Computed values

Compound; Symmetry; Method; Result
BaBiTeO6; P312; DFT (r2SCAN); "Te–O nearest-neighbor distance 1.94 Å; Bi–O nearest-neighbor distance 2.24 Å; Ba–O nearest-neighbor distance 2.73 Å"
C24H26N6O4; P-1; r²SCAN+rVV10; "H–O nearest-neighbor distance 1.03 Å; C–H nearest-neighbor distance 1.07 Å; C–O nearest-neighbor distance 1.22 Å; C–N nearest-neighbor distance 1.33 Å; distance between nearest carbon atoms 1.37 Å"
AgCuScF6; C2/c; r²SCAN+U; "Cu–F nearest-neighbor distance 1.93 Å; Sc–F nearest-neighbor distance 1.97 Å; Ag–F nearest-neighbor distance 2.36 Å"
Ag2BiAlS4; Pmn21; DFT (r2SCAN); "Al–S nearest-neighbor distance 2.23 Å; Ag–S nearest-neighbor distance 2.54 Å; Bi–S nearest-neighbor distance 2.60 Å"
Zr5AgGe3; P63/mcm; DFT (r2SCAN); "Zr–Ge nearest-neighbor distance 2.79 Å; Zr–Ag nearest-neighbor distance 2.85 Å; distance between nearest zirconium atoms 2.86 Å"
Ru2RhAl3; P4/mmm; DFT (r2SCAN); "Ru–Al nearest-neighbor distance 2.56 Å; Rh–Al nearest-neighbor distance 2.60 Å"
C2H6Cd; P21/c; r²SCAN+rVV10; "C–H nearest-neighbor distance 1.09 Å; Cd–C nearest-neighbor distance 2.13 Å"
BaMg5In7; Imm2; DFT (r2SCAN); "Mg–In nearest-neighbor distance 2.98 Å; distance between nearest indium atoms 3.03 Å; distance between nearest magnesium atoms 3.06 Å; Ba–In nearest-neighbor distance 3.53 Å"
Sr2Ga3; Cmcm; DFT (r2SCAN); "distance between nearest gallium atoms 2.49 Å; Sr–Ga nearest-neighbor distance 3.31 Å"
Rb2Cu2HfTe4; C222; r²SCAN+rVV10; "Cu–Te nearest-neighbor distance 2.65 Å; Hf–Te nearest-neighbor distance 2.71 Å; Rb–Te nearest-neighbor distance 3.73 Å"
Ca2RuP4; P21/c; DFT (r2SCAN); "distance between nearest phosphorus atoms 2.21 Å; Ru–P nearest-neighbor distance 2.34 Å; Ca–P nearest-neighbor distance 2.92 Å"
Na3Ho2ErS6; C2/m; DFT (r2SCAN); "Er–S nearest-neighbor distance 2.72 Å; Ho–S nearest-neighbor distance 2.73 Å; Na–S nearest-neighbor distance 2.90 Å"
Mg4ScS5; I4/mmm; DFT (r2SCAN); "Mg–S nearest-neighbor distance 2.59 Å; Sc–S nearest-neighbor distance 2.59 Å"
Ba2Pd6AuSb; C2/m; DFT (r2SCAN); "Pd–Sb nearest-neighbor distance 2.58 Å; Pd–Au nearest-neighbor distance 2.72 Å; Ba–Pd nearest-neighbor distance 3.30 Å"
SrMnNpO5; P-1; r²SCAN+U; "Mn–O nearest-neighbor distance 1.99 Å; Np–O nearest-neighbor distance 2.00 Å; Sr–O nearest-neighbor distance 2.51 Å"
YNiAuIn; F-43m; DFT (r2SCAN); "Ni–In nearest-neighbor distance 2.91 Å; Y–Au nearest-neighbor distance 2.91 Å; Y–Ni nearest-neighbor distance 2.91 Å"
LaZnGa4; P6/mmm; DFT (r2SCAN); "distance between nearest gallium atoms 2.59 Å; Zn–Ga nearest-neighbor distance 2.93 Å; La–Ga nearest-neighbor distance 3.28 Å"
Yb2UTaO6; C2/m; r²SCAN+U; "Ta–O nearest-neighbor distance 2.02 Å; U–O nearest-neighbor distance 2.24 Å; Yb–O nearest-neighbor distance 2.33 Å"
K2MnHf2Se6; C2/m; r²SCAN+rVV10; "Hf–Se nearest-neighbor distance 2.67 Å; Mn–Se nearest-neighbor distance 2.72 Å; K–Se nearest-neighbor distance 3.24 Å"
Fr3ZnH5; I4/mcm; DFT (r2SCAN); "Zn–H nearest-neighbor distance 1.66 Å; Fr–H nearest-neighbor distance 3.10 Å"
TiNiZnIn; F-43m; DFT (r2SCAN); "Ni–In nearest-neighbor distance 2.69 Å; Ti–Ni nearest-neighbor distance 2.69 Å; Ti–Zn nearest-neighbor distance 2.69 Å"
Cr2NiPt5; Pbam; DFT (r2SCAN); "Ni–Pt nearest-neighbor distance 2.63 Å; Cr–Pt nearest-neighbor distance 2.66 Å"
Ca4SnSb; P4/mmm; DFT (r2SCAN); "Ca–Sn nearest-neighbor distance 3.21 Å; Ca–Sb nearest-neighbor distance 3.25 Å"
Y3Rh7Si4; C2/m; DFT (r2SCAN); "Rh–Si nearest-neighbor distance 2.38 Å; Y–Si nearest-neighbor distance 2.85 Å; Y–Rh nearest-neighbor distance 2.89 Å"
Sr3Ga2P4; Pnnm; r²SCAN+rVV10; "Ga–P nearest-neighbor distance 2.38 Å; Sr–P nearest-neighbor distance 2.99 Å"
CoPt14Cu; Amm2; DFT (r2SCAN); "Co–Pt nearest-neighbor distance 2.70 Å; Pt–Cu nearest-neighbor distance 2.71 Å; distance between nearest platinum atoms 2.71 Å"
Cr2B (dichromium boride); I4/mcm; DFT (r2SCAN); "distance between nearest boron atoms 2.12 Å; Cr–B nearest-neighbor distance 2.18 Å"
Mn6NiRh5; Immm; DFT (r2SCAN); "Mn–Ni nearest-neighbor distance 2.58 Å; Mn–Rh nearest-neighbor distance 2.58 Å"
K5CoO2S; P4/mmm; r²SCAN+rVV10; "Co–O nearest-neighbor distance 1.73 Å; K–O nearest-neighbor distance 2.58 Å; K–S nearest-neighbor distance 3.41 Å"
YFe4As2; P42/mnm; DFT (r2SCAN); "Fe–As nearest-neighbor distance 2.46 Å; Y–As nearest-neighbor distance 2.95 Å"
K2Hg3F8; C2/m; DFT (r2SCAN); "Hg–F nearest-neighbor distance 2.27 Å; K–F nearest-neighbor distance 2.61 Å"
RbIrCl6; R-3m; r²SCAN+rVV10; "Ir–Cl nearest-neighbor distance 2.30 Å; Rb–Cl nearest-neighbor distance 3.41 Å"